Calculated properties

TiCrN₂ (space group P4/mmm) by DFT (PBE) → average volume per atom 9.3 Å³/atom
Ru₂Ir₂CuAl₃ (space group I4̄m2) by WC → density of states within about 0.4 eV of the Fermi energy 0.729 states/eV per atom
Li₂NbBiO₆ (space group R3̄), (112̄0) surface, thickness t = 5.3 Å by HSE06@PBE → calculated energy gap 2.52 eV
Cd₂Zn₃Se₄Te (space group Imm2), (100) surface, thickness t = 6.3 Å by DFT (PBE) → ionization potential (IP) 5.45 eV
CaCdCl₄ (space group C2/m), two-dimensional crystal, 2-layer stack by PBE+D3(BJ) → ionization potential (IP) 8.02 eV
TiIrO₄ (space group P4̄2₁m) by DFT (r2SCAN) → length of lattice vector a 4.603 Å, c-axis length 6.042 Å
NbTi₃Si₄ (space group Pmmm), V_Nb×, 32 atoms per supercell, pure elements as reference by DFT (PBE) → formation energy E_f 1.58 eV
InGaAl2S6 (space group Cm), (010) surface, 5.5 Å film by DFT (PBEsol) → mean NN distance 2.252 Å, separation of the film's two opposite outermost atomic planes 6.558 Å, shortest interatomic contact 2.178 Å